Simulation summary

r2SCAN+rVV10 gives Si(100)-(2×1):H,OH (one OH and one H per dimer, every OH on the same side of the row) after substituting F for 2.5 OH per nm² (simulation cell with a 1.18 nm² cross-section parallel to the surface) (remark: from a provisional projection) an average back-bond ICOHP to Si before surface modification (bonds that stay intact, surface Si that receives 1 added F) of -5.39 eV and a mean ICOHP of the intact Si–Si back bonds after modification, for surface Si bonded to 1 added F of -5.48 eV.